DFT results

At the r2SCAN+rVV10 level, a substrate-free ZrO2 film 2 cation layers thick, cut parallel to the (100) plane of the non-polar Pbcn crystal (indexed on a 5.0 × 5.6 × 5.2 Å cell, bare) (remark: not checked against measurements; the Pbcn crystal isn't quite a minimum; the film left that phase as it relaxed, and what it became depends on the search) shows a layer-resolved ECoN averaged over both slab faces, cation layer 1 from the surface of 4.9. According to r2SCAN+rVV10, a free-standing Hf0.5Zr0.5O2 slab (parent phase: monoclinic P21/c, orientation: (011), cation layers: 16) (Hf and Zr in alternate planes, bare) (remark: not checked against measurements) has an effective coordination number in cation layer 1, counted from the surface with the higher vacuum level of 5.3, an effective coordination number in cation layer 2, counted from the surface with the higher vacuum level of 6.4, an effective coordination number in cation layer 3, counted from the surface with the higher vacuum level of 6.8, an effective coordination number in cation layer 4, counted from the surface with the higher vacuum level of 6.7, an effective coordination number in cation layer 5, counted from the surface with the higher vacuum level of 6.8 and an effective coordination number in cation layer 6, counted from the surface with the higher vacuum level of 6.7. At the r2SCAN+rVV10 level, a free-standing (001) film of 6 cation layers cut from polar orthorhombic (Pca21) HfO2 (polar axis c, with 1 × (O²⁻ added on the positive face and O²⁻ taken off on the negative face) per 26 Å² cell, faces named by its polarization as cut) (remark: not checked against measurements; the film left that phase as it relaxed, and what it became depends on the search) shows a layer-resolved ECoN, cation layer 1 from the positive (P+) polar surface of 4.9, a layer-resolved ECoN, cation layer 2 from the positive (P+) polar surface of 6.4, a layer-resolved ECoN, cation layer 3 from the positive (P+) polar surface of 6.6, a layer-resolved ECoN, cation layer 4 from the positive (P+) polar surface of 6.6, a layer-resolved ECoN, cation layer 5 from the positive (P+) polar surface of 6.4 and a layer-resolved ECoN, cation layer 6 from the positive (P+) polar surface of 4.9.